Computed values

crystal, system, functional, shortest bond from adsorbate B to surface N [Å], "shortest hydrogen bond (N-H···Cl, from the surface's H to the acceptor) [Å]", largest change in B-Cl bond length on adsorption [Å]
BCl3 on β-Si3N4(0001) with 6.0 Si-H and 6.0 NH per nm², "adsorbed without dissociation, 0.67/nm²", r2SCAN+rVV10, 1.66, 2.43, 0.123